First-principles data

Formula & Space group & System & experimental value & Theory & Remark & Result \\
\hline
MnZnP$_{2}$O$_{7}$ & C2 & - & - & r2SCAN & without LO-TO splitting & highest Γ-point phonon frequency 1107 cm⁻¹ \\
HfZr$_{2}$CN$_{2}$ & I4mm & - & - & optB88-vdW & - & calculated E$_{gap}$ 0.0 eV \\
In$_{2}$AlGaB$_{2}$As$_{6}$ & P1 & fixed In$_{2}$AlGaB$_{2}$P$_{6}$ cell & - & HSE06 & - & calculated E$_{gap}$ 0.9 eV \\
Ga$_{2}$Al$_{2}$PSb$_{3}$ & P3m1 & - & - & PBEsol & - & isotropic shear modulus μ (Hill approximation) 31.93 GPa; Young's modulus E in the Hill approximation 80.97 GPa; stiffness matrix element C11 104.3 GPa; stiffness matrix element C12 39.59 GPa; stiffness matrix element C13 28.12 GPa; stiffness matrix element C33 122.8 GPa \\
ZrRhAs & F$\bar{4}$3m & - & - & PBEsol & without LO-TO splitting & highest Γ-point phonon frequency 227 cm⁻¹ \\
Sr$_{2}$Sc$_{2}$O$_{5}$ & C2/m & pressure: 10 GPa & - & GW (G0W0@r2SCAN) & - & calculated direct gap E$_{g}$,dir 5.347 eV \\
NbPd$_{2}$ & Immm & -1% (100) biaxial strain & - & PET-OMat-S (machine-learned potential) & without LO-TO splitting & highest Γ-point phonon frequency 194 cm⁻¹ \\
Cd$_{3}$SnS$_{4}$ & I$\bar{4}$2m & - & - & r2SCAN & - & formation energy from the elements -0.6 eV per atom \\
TaGa$_{2}$Al$_{3}$ & P$\bar{4}$m2 & - & - & HISS & - & softest optical mode frequency at q = 0 (negative if unstable) 102.0 cm⁻¹ \\
TaNbSi4 & Cm & - & - & rMS-RPBEl & - & density of states within about 0.2 eV of the Fermi energy 0.549 states/eV per atom \\
MgZn$_{2}$S$_{3}$ & P6$_{3}$mc & fixed CdZn$_{2}$S$_{3}$ cell & - & DD-PBE0 & - & calculated direct gap E$_{g}$,dir 3.749 eV \\
epsilon-tantalum nitride & P$\bar{6}$2m & pressure: 8 GPa & TaN (ε, hexagonal, P-62m) at ambient pressure: band gap = 0 eV (a metal, no gap) & HISS & - & calculated E$_{gap}$ 0.0 eV \\